Compound & Space group & System & Theory & Remark & Ionization potential [eV] \\
\hline
rhombohedral cesium strontium bromide & R-3, no. 148 & (10-11) facet, thickness t = 13.4 Å & DFT-HSE06 & - & 6.75 \\
Ga2TeSe & P63mc & sheet, 3 layers & DFT-r2SCAN & doubtful & 5.76 \\